DFT results

ωB97X-D3(BJ) run on pre-abstraction complex for Al(C2H5)3 + Cl → Al(C2H4)(C2H5)2 + HCl (gas phase), in the doublet electronic state finished: S − S(separated reactants) at 298 K and 1 bar = -106.5 J/(mol K), Al–Cl distance for the extra bond between the two reactants = 2.14 Å, MBO(Al–Cl) for the additional bond between reactants 1 and 2 = 1.08, Hirshfeld fragment charge (first reactant) = 0.27 e, Nα − Nβ on the first reactant fragment = 0.98
ωB97X-D3(BJ) run on the product complex of the gas-phase ligand exchange Nb(CH3O)5 + AlCl3 → Nb(CH3O)4Cl + Al(CH3O)Cl2, singlet finished: S − S(separated reactants) at 298 K and 1 bar = -209.8 J/(mol K), O–Al distance for the extra bond between the two reactants = 1.79 Å, MBO(O–Al) for the additional bond between reactants 1 and 2 = 0.74, Hirshfeld fragment charge (first reactant) = 0.32 e